Computed values

Crystal & Method & Remark & Thermochemical threshold at 0 K [eV] \\
\hline
gas-phase dissociative electron attachment e⁻ + HfCl4(PMe3) → HfCl4⁻ + PMe3 & ωB97M-V//ωB97X-D3(BJ) & not checked against measurements & -0.13 \\